Computed values

Calculations on Hf$_2$Zn (space group I4/mmm) with r2SCAN meta-GGA yield a mean imaginary dielectric constant ε₂ due to interband transitions at wavelengths of 800 to 2500 nm of 20.
Calculations on MgZnGe (space group Pnma) with r2SCAN meta-GGA yield a mean imaginary dielectric constant ε₂ due to interband transitions at wavelengths of 800 to 2500 nm of 7.5.